First-principles data

We ran revM11 on SiGe (Pmma) (+1.5% biaxial strain in the (010) plane) and found that its calculated energy gap is 4.4 eV. In experiments on Si0.5Ge0.5 (alloy, amorphous), the optical gap is 1.43 eV (film, hydrogenated a-Si,Ge:H, about 50 at.% Ge, magnetron sputtered, Tauc plot). When ScGa2AlN4 (P-4m2) is calculated with MACE-MPA-0 (machine-learned potential), the elastic stiffness coefficient c44 is 66.66 GPa, the Poisson's ratio (Hill) is 0.310, the v_L (polycrystal) is 7.179 km/s, the polycrystalline transverse sound velocity is 3.767 km/s and the Debye temperature from elastic constants is 547.1 K.